Calculated properties

compound; symmetry; functional; ρ [g/cm³]; cohesion energy [eV atom⁻¹]; N(E_F) [per eV per atom]
LiSc2AuSn2; P-4m2; r2SCAN+rVV10; 6.78; 3.98; 0.267